Simulation summary

Within hybrid DFT (HSE06), La2YSb3O8I2 in I4mm is found to have an energy of mixing from LaY2O4I and LaSb2O4I in the P4/mmm structure of -31.51 meV/atom.